Simulation summary

At the r²SCAN level, cubic LuNi₃H [#221] shows a theoretical bandgap energy of 0.00 eV.

At the r²SCAN level, LaBiO4 [C2/c] shows an incompressibility of 122 GPa.